Ag₃KH₂N₂ [No. 160] by DFT-r2SCAN (remark: doubtful) => N(E) within ~0.4 eV of EF 0.219 states/eV per atom